Calculated properties

ordered Cd$_{0.75}$Zn$_{0.25}$S (P$\bar{4}$3m) was studied in r²SCAN, where its arithmetic mean of the Voigt and Reuss shear moduli equals 20.81 GPa, its E$_{Hill}$ equals 56.44 GPa, its C11 equals 81.09 GPa, its C12 equals 57.32 GPa and its C44 equals 30.29 GPa.